Simulation summary

an isolated pair of neutral V and Ga atoms, lowest electronic state found by scalar-relativistic r2SCAN => energy separation of the two lowest-lying electronic configurations found at an internuclear distance of 0.25 Å 0.62 eV, energy separation of the two lowest-lying electronic configurations found at an internuclear distance of 0.3 Å 0.28 eV, energy separation of the two lowest-lying electronic configurations found at an internuclear distance of 0.35 Å 0.62 eV, energy separation of the two lowest-lying electronic configurations found at an internuclear distance of 0.4 Å 0.24 eV, energy separation of the two lowest-lying electronic configurations found at an internuclear distance of 0.6 Å 0.27 eV, energy separation of the two lowest-lying electronic configurations found at an internuclear distance of 0.7 Å 0.90 eV
boron–argon neutral-atom pair in isolation, lowest of the calculated electronic states by scalar-relativistic r2SCAN => energy separation of the two lowest-lying electronic configurations found at an internuclear distance of 3 Å 0.20 eV
an isolated pair of neutral Se and Mo atoms, lowest electronic state found by scalar-relativistic r2SCAN => energy separation of the two lowest-lying electronic configurations found at an internuclear distance of 0.9 Å 0.22 eV, energy separation of the two lowest-lying electronic configurations found at an internuclear distance of 1 Å 0.24 eV, energy separation of the two lowest-lying electronic configurations found at an internuclear distance of 1.1 Å 0.51 eV, energy separation of the two lowest-lying electronic configurations found at an internuclear distance of 1.2 Å 0.11 eV, energy separation of the two lowest-lying electronic configurations found at an internuclear distance of 1.3 Å 0.68 eV, energy separation of the two lowest-lying electronic configurations found at an internuclear distance of 1.4 Å 0.01 eV
an isolated pair of neutral Fe and Ir atoms, lowest electronic state found by scalar-relativistic r2SCAN => energy separation of the two lowest-lying electronic configurations found at an internuclear distance of 0.7 Å 0.44 eV, energy separation of the two lowest-lying electronic configurations found at an internuclear distance of 0.8 Å 0.75 eV, energy separation of the two lowest-lying electronic configurations found at an internuclear distance of 0.9 Å 0.58 eV, energy separation of the two lowest-lying electronic configurations found at an internuclear distance of 1 Å 0.25 eV, energy separation of the two lowest-lying electronic configurations found at an internuclear distance of 1.1 Å 0.13 eV, energy separation of the two lowest-lying electronic configurations found at an internuclear distance of 1.2 Å 0.41 eV
helium–titanium neutral-atom pair in isolation, lowest of the calculated electronic states by scalar-relativistic r2SCAN => energy separation of the two lowest-lying electronic configurations found at an internuclear distance of 1.5 Å 0.64 eV, energy separation of the two lowest-lying electronic configurations found at an internuclear distance of 1.6 Å 0.53 eV, energy separation of the two lowest-lying electronic configurations found at an internuclear distance of 1.8 Å 0.37 eV, energy separation of the two lowest-lying electronic configurations found at an internuclear distance of 2 Å 0.25 eV, energy separation of the two lowest-lying electronic configurations found at an internuclear distance of 2.2 Å 0.17 eV, energy separation of the two lowest-lying electronic configurations found at an internuclear distance of 2.4 Å 0.11 eV
potassium–scandium neutral-atom pair in isolation, lowest of the calculated electronic states by scalar-relativistic r2SCAN => energy separation of the two lowest-lying electronic configurations found at an internuclear distance of 0.6 Å 0.67 eV, energy separation of the two lowest-lying electronic configurations found at an internuclear distance of 0.7 Å 0.94 eV, energy separation of the two lowest-lying electronic configurations found at an internuclear distance of 0.8 Å 0.69 eV, energy separation of the two lowest-lying electronic configurations found at an internuclear distance of 1 Å 0.60 eV, energy separation of the two lowest-lying electronic configurations found at an internuclear distance of 1.1 Å 0.01 eV, energy separation of the two lowest-lying electronic configurations found at an internuclear distance of 1.2 Å 0.17 eV
an isolated pair of neutral Na and La atoms, lowest electronic state found by scalar-relativistic r2SCAN => energy separation of the two lowest-lying electronic configurations found at an internuclear distance of 2 Å 0.10 eV, energy separation of the two lowest-lying electronic configurations found at an internuclear distance of 2.2 Å 0.14 eV, energy separation of the two lowest-lying electronic configurations found at an internuclear distance of 2.4 Å 0.20 eV, energy separation of the two lowest-lying electronic configurations found at an internuclear distance of 2.6 Å 0.26 eV, energy separation of the two lowest-lying electronic configurations found at an internuclear distance of 2.8 Å 0.13 eV
nickel–technetium neutral-atom pair in isolation, lowest of the calculated electronic states by scalar-relativistic r2SCAN => energy separation of the two lowest-lying electronic configurations found at an internuclear distance of 1.4 Å 0.51 eV, energy separation of the two lowest-lying electronic configurations found at an internuclear distance of 1.5 Å 0.03 eV, energy separation of the two lowest-lying electronic configurations found at an internuclear distance of 1.6 Å 0.35 eV, energy separation of the two lowest-lying electronic configurations found at an internuclear distance of 1.8 Å 0.75 eV, energy separation of the two lowest-lying electronic configurations found at an internuclear distance of 2 Å 0.92 eV